Computed values

At the DFT-PBEsol level, Mg2Hg2ZnTe5 (I-4m2) shows an average electron effective mass of 0.06 m0. According to DFT-r2SCAN, ordered In₀.₅Al₀.₅S (No. 8) has an average electron effective mass of 0.26 m0.